{"compound": "(101) surface of α-cristobalite SiO₂ with 4.9 Q³ silanols per nm²", "system": "reaction O-AlCl2* + OH → O-AlCl(OH)* + Cl (ligand's substitution by a radical; following O-H* + AlCl3 → O-AlCl2* + HCl; the grafted Al is bonded to one O and one OH of the surface), calculated in a cell of 1.63 square nanometers", "method": "HSE06-D3(BJ)//r2SCAN+rVV10", "remark": "not checked against measurements; an electron probably moves on adsorption; the surface has already gained unpaired spins", "energy barrier relative to the adsorbed reactants [eV]": 0.28, "largest energy rise from any state to any later state along the reaction coordinate, including product desorption [eV]": 0.44}
{"compound": "clean Si₀.₇₅Ge₀.₂₅(001)-(2×1) strained to Si (−1.0%)", "system": "reaction SiH3CH3(g) → SiH2CH3* + H* (dissociative adsorption) at the two atoms of one dimer (bare Ge and bare Ge), cell cross-section 2.36 nm² parallel to the surface", "method": "RPBE//r2SCAN+rVV10", "remark": "r2SCAN+rVV10 missed its lab check on barriers; one random arrangement of the alloy", "activation barrier relative to the adsorbed state [eV]": 0.63, "energy of the transition state above the separated reactants [eV]": 0.76, "reverse barrier [eV]": 1.61, "overall reaction barrier, maximum energy rise from any state to a subsequent state [eV]": 0.76}
{"compound": "bare (111) face of copper", "system": "reaction C6H9* + H2O → hexyne + OH* at a full inhibitor layer of 3-hexyne (bound by hexyne → C6H9* + ½ H2; 2.7 per nm²), cell footprint 1.48 nm²", "method": "RPBE//r2SCAN+rVV10", "remark": "r2SCAN+rVV10 missed its lab check on layers' densities and losses; a higher saddle may lie on the way", "activation energy from the adsorbed state [eV]": 0.64, "saddle-point energy relative to the isolated reactants [eV]": 0.82}
{"compound": "bare Ru(0001)", "system": "reaction Hthd → C11H19O2* + H* (by C-H scission; Hthd = 2,2,6,6-tetramethyl-3,5-heptanedione (enol)), 1.57 nm² cell", "method": "r2SCAN+rVV10", "remark": "this method missed its lab check on barriers", "activation energy from the adsorbed state [eV]": 0.51, "saddle-point energy relative to the isolated reactants [eV]": -1.95}